Relaxed structures from a DFT study of SiH3Cl adsorbed on Si-terminated Mo3Si(110) precovered with 5.9 I per nm²

They can include metastable forms and reference structures, such as a clean host or a free molecule. Learned potentials proposed many of the starting structures, and made any amorphous part.

A slab (ClH3I8Mo48Si25), relaxed in rev-vdW-DF2 with the first 32 atoms held:
85
Lattice="11.9807 0 0 -3.9936 11.2955 0 0 0 27.5" pbc="T T F"
Si 5.99 0 6
Si 9.984 1.412 6
Si 1.997 2.824 6
Si 5.99 4.236 6
Si -1.997 5.648 6
Si 1.997 7.06 6
Si 5.99 8.472 6
Si -1.997 9.884 6
Mo 0.499 0.706 6.865
Mo 3.494 0.706 6.865
Mo -0.499 3.53 6.865
Mo 8.486 3.53 6.865
Mo 4.493 6.354 6.865
Mo 7.488 6.354 6.865
Mo 0.499 9.178 6.865
Mo 3.494 9.178 6.865
Mo 7.987 0.706 7.729
Mo 5.99 2.118 7.729
Mo 3.994 3.53 7.729
Mo 1.997 4.942 7.729
Mo 0 6.354 7.729
Mo -1.997 7.766 7.729
Mo 7.987 9.178 7.729
Mo 5.99 10.589 7.729
Mo 1.498 2.118 8.594
Mo 10.483 2.118 8.594
Mo 6.489 4.942 8.594
Mo 9.485 4.942 8.594
Mo 2.496 7.766 8.594
Mo 5.491 7.766 8.594
Mo -1.498 10.589 8.594
Mo 1.498 10.589 8.594
Si 11.975 0.001 9.44
Si 3.992 1.418 9.44
Si 7.981 2.824 9.439
Si -0.002 4.242 9.439
Si 3.988 5.648 9.44
Si 7.986 7.065 9.44
Si -0.006 8.471 9.439
Si 3.992 9.89 9.44
Mo 9.418 0.627 10.325
Mo 6.542 0.795 10.323
Mo 5.425 3.451 10.323
Mo 2.548 3.619 10.325
Mo 1.432 6.275 10.324
Mo -1.445 6.442 10.324
Mo -2.561 9.099 10.324
Mo 6.542 9.266 10.322
Mo 1.997 0.704 11.123
Mo 0.002 2.12 11.123
Mo 9.983 3.528 11.124
Mo 7.989 4.943 11.124
Mo 5.99 6.352 11.124
Mo 3.996 7.766 11.124
Mo 1.997 9.176 11.124
Mo 0.002 10.591 11.124
Mo 4.386 1.948 12.127
Mo 7.611 2.276 12.127
Mo 0.392 4.772 12.128
Mo 3.62 5.1 12.128
Mo 8.38 7.596 12.127
Mo -0.373 7.924 12.127
Mo 4.384 10.417 12.129
Mo 7.613 10.744 12.124
Si 5.997 0.059 12.696
Si 9.929 1.389 12.696
Si 2.003 2.882 12.697
Si 5.937 4.21 12.696
Si -1.99 5.707 12.696
Si 1.944 7.034 12.696
Si 5.999 8.532 12.694
Si -2.05 9.858 12.698
I 11.219 0.47 14.829
I 3.317 1.972 14.836
I 7.231 3.268 14.842
I -0.674 4.803 14.842
I 3.238 6.093 14.841
I 7.319 7.621 14.842
I -0.75 8.916 14.836
I 3.324 10.447 14.842
Cl -2.34 11.076 17.843
H 7.118 9.637 17.906
H -2.866 8.222 17.951
Si 8.487 9.468 18.461
H 8.455 9.471 19.948

A slab (ClH3I8Mo48Si25), relaxed in rev-vdW-DF2 with the first 32 atoms held:
85
Lattice="11.9807 0 0 -3.9936 11.2955 0 0 0 27.5" pbc="T T F"
Si 5.99 0 6
Si 9.984 1.412 6
Si 1.997 2.824 6
Si 5.99 4.236 6
Si -1.997 5.648 6
Si 1.997 7.06 6
Si 5.99 8.472 6
Si -1.997 9.884 6
Mo 0.499 0.706 6.865
Mo 3.494 0.706 6.865
Mo -0.499 3.53 6.865
Mo 8.486 3.53 6.865
Mo 4.493 6.354 6.865
Mo 7.488 6.354 6.865
Mo 0.499 9.178 6.865
Mo 3.494 9.178 6.865
Mo 7.987 0.706 7.729
Mo 5.99 2.118 7.729
Mo 3.994 3.53 7.729
Mo 1.997 4.942 7.729
Mo 0 6.354 7.729
Mo -1.997 7.766 7.729
Mo 7.987 9.178 7.729
Mo 5.99 10.589 7.729
Mo 1.498 2.118 8.594
Mo 10.483 2.118 8.594
Mo 6.489 4.942 8.594
Mo 9.485 4.942 8.594
Mo 2.496 7.766 8.594
Mo 5.491 7.766 8.594
Mo -1.498 10.589 8.594
Mo 1.498 10.589 8.594
Si 3.989 1.41 9.441
Si 7.984 2.814 9.419
Si 0.026 4.243 9.445
Si 3.997 5.654 9.443
Si 7.984 7.071 9.424
Si 0.002 8.474 9.429
Si 3.979 9.874 9.443
Si 7.973 11.268 9.456
Mo 9.438 0.606 10.311
Mo 6.516 0.812 10.33
Mo 5.423 3.453 10.306
Mo 2.576 3.584 10.324
Mo 1.474 6.276 10.348
Mo -1.411 6.43 10.304
Mo -2.568 9.12 10.325
Mo 6.532 9.244 10.372
Mo -0.022 2.09 11.109
Mo 9.987 3.529 11.087
Mo 8.002 4.953 11.075
Mo 5.976 6.367 11.141
Mo 1.991 9.152 11.133
Mo 0.006 10.595 11.111
Mo 1.998 0.697 11.153
Mo 3.981 7.753 11.18
Mo 7.605 2.33 12.068
Mo 0.383 4.788 12.11
Mo 8.356 7.616 12.055
Mo -0.346 7.917 12.071
Mo 4.388 10.42 12.07
Mo 3.603 5.017 12.203
Mo 4.405 2.052 12.307
Mo 7.591 10.743 12.282
Si 6.03 4.214 12.613
Si 5.946 0.065 12.681
Si 9.978 1.363 12.677
Si 1.959 2.807 12.677
Si -1.916 5.67 12.662
Si -2.043 9.868 12.695
Si 1.958 6.982 12.87
Si 6.008 8.499 12.868
H 3.442 5.019 14.022
H 4.707 1.871 14.058
Si 4.122 3.521 14.37
I 8.755 2.477 14.702
I 0.445 3.655 14.749
I 8.734 6.479 14.708
I -0.632 9.131 14.713
I 3.249 10.462 14.709
I 7.81 11.057 15.021
I 5.659 7.924 15.369
H 3.164 3.189 15.451
I 2.032 7 15.511
Cl 5.751 4.115 15.6

A slab (ClH3I8Mo48Si25), relaxed in rev-vdW-DF2 with the first 32 atoms held:
85
Lattice="11.9807 0 0 -3.9936 11.2955 0 0 0 27.5" pbc="T T F"
Si 5.99 0 6
Si 9.984 1.412 6
Si 1.997 2.824 6
Si 5.99 4.236 6
Si -1.997 5.648 6
Si 1.997 7.06 6
Si 5.99 8.472 6
Si -1.997 9.884 6
Mo 0.499 0.706 6.865
Mo 3.494 0.706 6.865
Mo -0.499 3.53 6.865
Mo 8.486 3.53 6.865
Mo 4.493 6.354 6.865
Mo 7.488 6.354 6.865
Mo 0.499 9.178 6.865
Mo 3.494 9.178 6.865
Mo 7.987 0.706 7.729
Mo 5.99 2.118 7.729
Mo 3.994 3.53 7.729
Mo 1.997 4.942 7.729
Mo 0 6.354 7.729
Mo -1.997 7.766 7.729
Mo 7.987 9.178 7.729
Mo 5.99 10.589 7.729
Mo 1.498 2.118 8.594
Mo 10.483 2.118 8.594
Mo 6.489 4.942 8.594
Mo 9.485 4.942 8.594
Mo 2.496 7.766 8.594
Mo 5.491 7.766 8.594
Mo -1.498 10.589 8.594
Mo 1.498 10.589 8.594
Si 11.975 0 9.439
Si 3.992 1.418 9.439
Si 7.982 2.824 9.44
Si -0.002 4.242 9.44
Si 3.987 5.648 9.44
Si 7.986 7.065 9.44
Si -0.006 8.471 9.44
Si 3.992 9.889 9.44
Mo 9.418 0.627 10.325
Mo 6.542 0.794 10.323
Mo 5.426 3.452 10.322
Mo 2.549 3.619 10.324
Mo 1.431 6.275 10.324
Mo -1.445 6.442 10.324
Mo -2.561 9.098 10.324
Mo 6.541 9.265 10.323
Mo 1.996 0.704 11.123
Mo 0.002 2.12 11.124
Mo 9.984 3.529 11.124
Mo 7.989 4.943 11.124
Mo 5.99 6.351 11.124
Mo 3.995 7.765 11.125
Mo 1.996 9.175 11.124
Mo 0.002 10.59 11.124
Mo 4.387 1.947 12.124
Mo 7.612 2.276 12.127
Mo 0.393 4.772 12.129
Mo 3.62 5.099 12.129
Mo 8.379 7.596 12.128
Mo -0.374 7.923 12.129
Mo 4.385 10.418 12.127
Mo 7.613 10.746 12.123
Si 5.997 0.059 12.695
Si 9.93 1.388 12.696
Si 2.005 2.881 12.696
Si 5.938 4.209 12.696
Si -1.99 5.708 12.695
Si 1.944 7.032 12.697
Si 5.997 8.53 12.696
Si -2.05 9.859 12.697
I 11.217 0.45 14.831
I 3.332 1.961 14.828
I 7.233 3.269 14.841
I -0.677 4.801 14.843
I 3.237 6.083 14.845
I 7.315 7.631 14.841
I -0.76 8.926 14.841
I 3.319 10.448 14.84
H 1.441 3.326 17.348
H -0.745 2.337 17.822
Cl 1.502 0.511 18.071
Si 0.681 2.407 18.237
H 0.794 2.835 19.656

A slab (ClH3I8Mo48Si25), relaxed in rev-vdW-DF2 with the first 32 atoms held:
85
Lattice="11.9807 0 0 -3.9936 11.2955 0 0 0 27.5" pbc="T T F"
Si 5.99 0 6
Si 9.984 1.412 6
Si 1.997 2.824 6
Si 5.99 4.236 6
Si -1.997 5.648 6
Si 1.997 7.06 6
Si 5.99 8.472 6
Si -1.997 9.884 6
Mo 0.499 0.706 6.865
Mo 3.494 0.706 6.865
Mo -0.499 3.53 6.865
Mo 8.486 3.53 6.865
Mo 4.493 6.354 6.865
Mo 7.488 6.354 6.865
Mo 0.499 9.178 6.865
Mo 3.494 9.178 6.865
Mo 7.987 0.706 7.729
Mo 5.99 2.118 7.729
Mo 3.994 3.53 7.729
Mo 1.997 4.942 7.729
Mo 0 6.354 7.729
Mo -1.997 7.766 7.729
Mo 7.987 9.178 7.729
Mo 5.99 10.589 7.729
Mo 1.498 2.118 8.594
Mo 10.483 2.118 8.594
Mo 6.489 4.942 8.594
Mo 9.485 4.942 8.594
Mo 2.496 7.766 8.594
Mo 5.491 7.766 8.594
Mo -1.498 10.589 8.594
Mo 1.498 10.589 8.594
Si 3.989 1.407 9.435
Si 7.977 2.802 9.44
Si 0.023 4.244 9.447
Si 3.992 5.65 9.427
Si 7.982 7.076 9.429
Si 0.01 8.485 9.447
Si 3.989 9.872 9.44
Si 7.988 11.279 9.439
Mo 9.432 0.614 10.312
Mo 6.521 0.779 10.349
Mo 5.422 3.45 10.295
Mo 2.566 3.594 10.314
Mo 1.461 6.284 10.346
Mo -1.42 6.424 10.294
Mo -2.559 9.108 10.338
Mo 6.563 9.263 10.354
Mo 2.013 0.705 11.148
Mo -0.018 2.101 11.106
Mo 9.984 3.536 11.094
Mo 8.001 4.948 11.081
Mo 5.967 6.347 11.132
Mo 3.967 7.746 11.136
Mo 0.034 10.615 11.136
Mo 2.001 9.18 11.178
Mo 7.57 2.261 12.096
Mo 0.364 4.805 12.128
Mo 8.335 7.59 12.096
Mo -0.365 7.874 12.072
Mo 4.357 10.435 12.081
Mo 3.6 5.022 12.195
Mo 7.669 10.8 12.234
Mo 4.39 2.063 12.254
Si 6.036 4.196 12.608
Si 9.986 1.374 12.669
Si 1.949 2.836 12.662
Si -1.956 5.68 12.677
Si 6.028 8.482 12.695
Si -1.988 9.865 12.69
Si 6.013 0.063 12.865
Si 1.967 6.996 12.861
H 4.684 1.999 14.017
H 3.402 5.05 13.998
Si 4.091 3.559 14.348
I -0.733 8.849 14.695
I 4.78 9.534 14.721
I 8.759 2.307 14.75
I 0.432 3.737 14.773
I 8.55 6.423 14.758
I -3.912 11.129 14.975
H 3.154 3.196 15.435
I 5.776 0.013 15.508
Cl 5.716 4.223 15.547
I 2.205 7.08 15.491

A slab (ClH3I8Mo48Si25), relaxed in rev-vdW-DF2 with the first 32 atoms held:
85
Lattice="11.9807 0 0 -3.9936 11.2955 0 0 0 27.5" pbc="T T F"
Si 5.99 0 6
Si 9.984 1.412 6
Si 1.997 2.824 6
Si 5.99 4.236 6
Si -1.997 5.648 6
Si 1.997 7.06 6
Si 5.99 8.472 6
Si -1.997 9.884 6
Mo 0.499 0.706 6.865
Mo 3.494 0.706 6.865
Mo -0.499 3.53 6.865
Mo 8.486 3.53 6.865
Mo 4.493 6.354 6.865
Mo 7.488 6.354 6.865
Mo 0.499 9.178 6.865
Mo 3.494 9.178 6.865
Mo 7.987 0.706 7.729
Mo 5.99 2.118 7.729
Mo 3.994 3.53 7.729
Mo 1.997 4.942 7.729
Mo 0 6.354 7.729
Mo -1.997 7.766 7.729
Mo 7.987 9.178 7.729
Mo 5.99 10.589 7.729
Mo 1.498 2.118 8.594
Mo 10.483 2.118 8.594
Mo 6.489 4.942 8.594
Mo 9.485 4.942 8.594
Mo 2.496 7.766 8.594
Mo 5.491 7.766 8.594
Mo -1.498 10.589 8.594
Mo 1.498 10.589 8.594
Si 11.975 0 9.44
Si 3.992 1.418 9.44
Si 7.981 2.824 9.439
Si -0.002 4.242 9.439
Si 3.988 5.648 9.44
Si 7.985 7.065 9.44
Si -0.006 8.471 9.439
Si 3.992 9.889 9.44
Mo 9.418 0.627 10.324
Mo 6.542 0.795 10.324
Mo 5.425 3.451 10.324
Mo 2.549 3.618 10.323
Mo 1.432 6.275 10.323
Mo -1.445 6.443 10.324
Mo -2.562 9.099 10.323
Mo 6.541 9.266 10.323
Mo 1.997 0.705 11.125
Mo 0.002 2.119 11.123
Mo 9.983 3.528 11.122
Mo 7.988 4.942 11.123
Mo 5.989 6.351 11.124
Mo 3.995 7.766 11.125
Mo 1.997 9.175 11.124
Mo 0.002 10.59 11.124
Mo 4.386 1.947 12.129
Mo 7.614 2.276 12.127
Mo 0.394 4.771 12.125
Mo 3.618 5.097 12.129
Mo 8.379 7.597 12.126
Mo -0.373 7.925 12.128
Mo 4.386 10.418 12.127
Mo 7.614 10.747 12.126
Si 5.997 0.058 12.696
Si 9.932 1.388 12.694
Si 2.006 2.884 12.697
Si 5.937 4.209 12.698
Si -1.995 5.707 12.693
Si 1.944 7.033 12.696
Si 5.997 8.53 12.697
Si -2.05 9.857 12.696
I 11.216 0.436 14.834
I 3.335 1.964 14.844
I 7.239 3.273 14.84
I -0.695 4.804 14.826
I 3.231 6.086 14.846
I 7.315 7.622 14.84
I -0.757 8.917 14.842
I 3.32 10.453 14.84
H 1.175 3.468 17.283
H 0.965 1.101 17.863
Cl 10.486 2.634 18.073
Si 0.567 2.488 18.223
H 0.95 2.797 19.626
